| Crystal | Space group | Functional | Result |
|---|---|---|---|
| Sn3O2F2 | Pnma | r2SCAN+rVV10 shifted to the HSE06 gap | refractive index along the a axis at 589 nm 2.31; refractive index at 589 nm for light polarized along b 2.10; refractive index n in the crystallographic c direction at λ = 589 nm 2.20 |
| CsLiMgS2 | I-4m2, no. 119 | r2SCAN+rVV10 shifted to the HSE06 gap | RI at 589 nm (polarization ⊥ c) 1.99; refractive index n in the crystallographic c direction at λ = 589 nm 1.98 |
| SrY2RhO6 | P2_1/c, no. 14 | r2SCAN shifted to the HSE06 gap | index of refraction at 589 nm for light polarized 58° from the c-axis 1.89; refractive index at 589 nm for light polarized along b 2.15; refractive index at 589 nm in a direction 24° from the a axis 2.41 |
| La(CN2)Cl | P21/m | r2SCAN shifted to the HSE06 gap | refractive index at 589 nm for light polarized nearly perpendicular to the ab plane 1.94; refractive index at 589 nm for light polarized along b 1.95; refractive index at 589 nm in a direction 9° from the a axis 2.41 |
| K3Ac3NpS8 | R-3m, no. 166 | r2SCAN+rVV10 shifted to the HSE06 gap | RI at 589 nm (polarization ⊥ c) 2.13; refractive index n in the crystallographic c direction at λ = 589 nm 1.98 |
| Ba(AsF3)(AsF6)2 | P2_12_12_1, no. 19 | r2SCAN shifted to the HSE06 gap | refractive index along the a axis at 589 nm 1.44; refractive index at 589 nm for light polarized along b 1.44; refractive index n in the crystallographic c direction at λ = 589 nm 1.43 |
| C10H8N2O7P2Sn3 | P-1, no. 2 | r2SCAN+rVV10 shifted to the HSE06 gap | refractive index at 589 nm in a direction 23° from the a axis 1.93; principal refractive index at 589 nm (46° from b) 2.00; index of refraction at 589 nm for light polarized 33° from the c-axis 2.05 |
| Sr3UO2(TeO3)4 | C2/c, no. 15 | r2SCAN shifted to the HSE06 gap | refractive index at 589 nm in a direction 46° from the a axis 1.85; index of refraction at 589 nm for light polarized 43° from the c-axis 1.91; refractive index at 589 nm for light polarized along b 1.92 |
| Ca2GeAs2 | Cmc2_1, no. 36 | r2SCAN shifted to the HSE06 gap | refractive index along the a axis at 589 nm 3.77; refractive index at 589 nm for light polarized along b 3.63; refractive index n in the crystallographic c direction at λ = 589 nm 4.02 |
| Ca3Y2NpN6 | C2/m, no. 12 | r2SCAN shifted to the HSE06 gap | refractive index along c* at a wavelength of 589 nm 2.64; refractive index at 589 nm for light polarized along b 2.78; refractive index along the a axis at 589 nm 2.78 |
| TlTaWO6 | Ima2, no. 46 | r2SCAN shifted to the HSE06 gap | refractive index along the a axis at 589 nm 2.27; refractive index at 589 nm for light polarized along b 2.23; refractive index n in the crystallographic c direction at λ = 589 nm 2.18 |
| RbAgZrTe3 | P2_1/m, no. 11 | r2SCAN+rVV10 shifted to the HSE06 gap | refractive index at 589 nm in a direction 15° from the a axis 3.09; refractive index at 589 nm for light polarized along b 3.33; index of refraction at 589 nm for light polarized 36° from the c-axis 4.23 |